Calculated properties

Calculations on gaseous Rh(PF3)4 (name: tetrakis(trifluorophosphine)rhodium) with ωB97M-V//ωB97X-D3(BJ) yield a Rh 4d character of the orbital vacated on vertical ionization of 29 %, a P 3p character of the orbital vacated on vertical ionization of 28 %, a P 3s character of the orbital vacated on vertical ionization of 19 %, a F 2p character of the orbital vacated on vertical ionization of 12 %, a fraction of the vertically ionized orbital outside the occupied free-atom shells of 10 % and a root-mean-square radius of the orbital emptied on vertical ionisation of 2.0 Å.
Calculations on the reaction Sc(CH3C(O)CHC(CH2)O)(acac)2* → Sc(acac)2* + CH3C(O)CHC(CH2)O* on Al/Sc-terminated Al3Sc(111) (acac: acetylacetonate) with harmonic transition-state theory on RPBE//rev-vdW-DF2 yield a 200 °C forward rate constant, log10(k/s⁻¹) of 12.9, a 300 °C forward rate constant, log10(k/s⁻¹) of 13.1, a 400 °C forward rate constant, log10(k/s⁻¹) of 13.1 and a common logarithm of the rate constant of the back reaction in s⁻¹ per site, at 300 °C and unit coverages of 13.0.
With ωB97M-V//ωB97X-D3(BJ), we obtain for the gas-phase dissociation SiH2ClI⁻ → SiHClI⁻ + H (remark: not checked against measurements) a dissociation energy at 0 K of 1.87 eV.
With RPBE//r²SCAN+rVV10, we obtain for the reaction HF(g) → HF(surface, split or whole) on β-Si3N4(10-10) slab with 2.3 HF adsorbed per nm² of its initially bare face (A = 1.32 nm² per surface cell) (remark: not checked against measurements; a rebuilt layer, which a real surface needn't reach) an average reaction energy from zero to this coverage of -4.28 eV and an average reaction energy from 1.5 per nm² to this coverage of -4.39 eV.
Calculations on SiGe (F-43m) with Sb on 6.25% of the Ge sites (1.5×10²¹ cm⁻³) (ordered alloy, periodic array of neutral dopants, at the undoped r2SCAN lattice, no spin-orbit coupling) with r2SCAN (remark: not checked against measurements) yield a rigid-band Fermi level above the CBM of the pristine host at the same electron density of 0.359 eV and a g(E_F) of the undoped host in the rigid-band model at equal electron concentration of 6.9e+21 per eV per cm³.
With ωB97M-V//ωB97X-D3(BJ), we obtain for loss of PH3⁺ from gaseous W(CO)4(PH3)⁺ to leave neutral W(CO)4 (remark: not checked against measurements; far from the other functionals) a dissociation energy at 0 K of 4.05 eV.
Calculations on Pt(acac)2 on Pt(111) (acac: acetylacetonate) with optB88-vdW//rev-vdW-DF2 (remark: the same calculation in rev-vdW-DF2 missed its lab check) yield an E_ad (negative = bound) of -2.62 eV and an E_f (vs. Pt(s), CH4(g), H2O(g), H2(g)) of 9.29 eV.
With PBEsol ΔSCF on r²SCAN+rVV10 geometries, we obtain for a C atom (bonded to H and 2 C, and to Si of the surface) of intact adsorbed MgCp2 on bare CoSi2(111), ending in a Si-Co-Si trilayer (coverage 0.91 per nm²) (remark: not checked against measurements; partly dissociated, with a bond stretched by over 18%) a core-level C 1s binding-energy shift (relative to C bonded to H, 2 C and Mg in gaseous MgCp2, after adding the adsorbate-free surface's work function) of -0.42 eV.
Calculations on an H atom (neighbours In at 1.80 Å (which has 4 O), Zn at 2.17 Å (4 O); nearest O at 2.65 and 2.98 Å) at an O vacancy holding one H (charge +1; as H on metal; the missing O was bonded to 2 In and 2 Zn; nearest metals In at 2.2 Å, Zn at 2.3 Å, Zn at 3.2 Å, In at 3.3 Å and Ga at 3.5 Å) in reduced-density amorphous InGaZnO4 (ρ = 5.24 g cm⁻³) with LAK on r²SCAN geometries (remark: such values missed their lab check, which had only other elements; a learned potential made the glass; includes a lasting rearrangement of the glass) yield a ²H NMR quadrupolar coupling parameter C_Q of 0.046 MHz and an asymmetry parameter η of the electric field gradient tensor of 0.26.
With RPBE//rev-vdW-DF2, we obtain for the reaction Ir(MeCp)(cod)* → Ir(cyclo[C(CH2)CHCHCHCH])(cod)* + H* on Ir(111) precovered with 0.6 (MeCp) per nm² (1.61 nm² cell, cod: 1,5-cyclooctadiene) (remark: any barrier to entering the layer is left out) a TS energy vs. gas-phase reactant of 1.34 eV.
With r²SCAN+rVV10, we obtain for the reaction Sr-O + H2O → Sr-OH + H-O of one molecule with one Sr-O bond in amorphous SrTiO3 (at one 2.59 Å bond picked as typical, with the attacked Sr bonded to 7 O, and the leaving O to 1 Ti and 3 Sr at angles of 89°, 97° and 110° to the bond) (remark: this method missed its lab check on reaction energies; a learned potential made the glass; other bonds change too; the search is unsure in glasses with a metal; the attacked bond doesn't fully break) a change in Gibbs free energy on reaction at 1 bar per gaseous species and 25 °C of 0.58 eV, a change in Gibbs free energy on reaction at 1 bar per gaseous species and 400 °C of 1.21 eV and a change in Gibbs free energy on reaction at 1 bar per gaseous species and 900 °C of 2.02 eV.
Calculations on titanium vacancy in free-standing single-layer TiS3 with HSE06 (remark: the same atoms are lower as another defect; such values missed their lab check) yield a trap level E_t − E_v (−/0) of 0.95 eV, a trap depth E_c − E_t (−/0) of 0.14 eV and a CTL (0/-1) w.r.t. vacuum of -4.82 eV.
With HSE06-D3//r²SCAN+rVV10, we obtain for aniline adsorbed on diamond(100)-(2×1), with one H on each dimer atom (coverage 0.99 per nm², intact) (remark: not checked against measurements) an energy of adsorption, negative when adsorption is favorable of -0.52 eV.
Calculations on a P_W center in O3W (No. 14) (μ_i = μ_i(pure element) for every species) with HSE06 (remark: a hybrid suits this metal reservoir poorly; not checked against measurements) yield a defect formation energy with E_F halfway between the VBM and CBM of 3.19 eV, a q minimizing the formation energy E_f(q) at E_F = E_g/2 above the VBM of 2 e, a formation energy at the VBM for charge state +3 of -0.87 eV, a formation energy at the VBM for charge state +2 of 0.08 eV, a formation energy at the VBM for charge state +1 of 1.83 eV and a formation energy at the VBM for charge state -1 of 5.34 eV.
Calculations on O-site Cl in amorphous In-Zn mixed oxide ([In]:[Zn] = 2:1) (at an O site with original bond lengths of 2.11, 2.14 and 2.16 Å (In–O) and 2.39 Å (Zn–O)) with HSE06 (relaxed in HSE06) (remark: a learned potential made the glass; not checked against measurements; one site in one model) yield a reaction energy for filling the oxygen vacancy with ½Cl2 (charge state 0 → +1, Fermi level at the CBM, negative if favorable) of -2.20 eV and a reaction energy for filling the oxygen vacancy with ½Cl2 (charge state +2 → +1, Fermi level at the CBM, negative if favorable) of -0.36 eV.
Calculations on an isolated Cu adatom on Cu(100) with 0.25 ML of Si substituted into the surface layer with RPBE (remark: not checked against measurements; the added element's arrangement is assumed) yield an E_d (hopping, easiest direction) of 0.746 eV and an adatom–substrate atom exchange barrier of 0.137 eV.